According to DD-PBE0 on HSE06 geometries, the Ti interstitial in Si (charge +1, spin 3/2, about Td symmetry, nucleus: Ti with 10 Si at 2.47 to 2.77 Å, part of the defect and with the most spin) has a spin density integrated over the atom's Voronoi cell of 1.404 electrons.